{"compound": "reaction 7/5 WO2Cl2(g) + 4/5 SiH(CH3)3(g) → W(s) + 2/5 WOCl3(g) + 4/5 SiCl2(g) + 12/5 CO(g) + 4 H2(g)", "method": "ωB97M(2) with measured sublimation enthalpies", "remark": "the same calculation in ωB97M-V missed its lab check", "ΔHr at 298 K [eV]": 5.82}
{"compound": "beta-Ga2O3", "system": "mercury at the gallium position, charge 0, spin 1/2, on the Ga site with 6 O at a mean 2.00 Å, about C1 symmetry, nucleus: O with 2 Ga at 1.84 to 1.95 Å and 1 Hg at 2.14 Å, 2.14 Å from the atom with the most spin", "method": "r²SCAN on HSE06 geometries", "remark": "in a test radical the isotropic part was over 25% off the all-electron value", "isotropic hyperfine interaction with the oxygen-17 nucleus [MHz]": -49.4, "A_dip(¹⁷O) (A∥ = A_iso + 2A_dip) [MHz]": -35.4}
{"compound": "dried a-SiO2 with strained, exposed Si atoms and 1.4 free OH groups per nm²", "system": "C atom (in C2H8NSi; bonded to 3 H and N; one of 2 alike) of reacted SiH3(NMe2) (split into C2H8NSi (on O) and H (on Si)), adsorbed at a surface density of 0.69 × 10¹⁴ per cm²", "method": "r²SCAN ΔSCF on r²SCAN+rVV10 geometries", "remark": "not checked against measurements; one small patch, and a learned potential made the glass; the surface is metastable, as it has a lower form; other products may be lower", "core-level C 1s binding-energy shift (relative to C bonded to 3 H and N in gaseous SiH3(NMe2)) [eV]": -0.20, "initial-state part of the C 1s shift (relative to C bonded to 3 H and N in gaseous SiH3(NMe2)) [eV]": 0.56, "final-state (screening) part of the C 1s shift (relative to C bonded to 3 H and N in gaseous SiH3(NMe2)) [eV]": -0.76}
{"compound": "α-AlF3(01-12) at its fivefold site", "system": "reaction Al(tfac)2* + F* → Al vacancy + AlF(tfac)2(g) (tfac = trifluoroacetylacetonate) at a top Al atom (originally bonded to 5 F), 1.92 nm² cell", "method": "HSE06-D3(BJ)//r²SCAN+rVV10", "remark": "not checked against measurements; a state may be metastable", "energy required for desorption of the etch product [eV]": 4.54}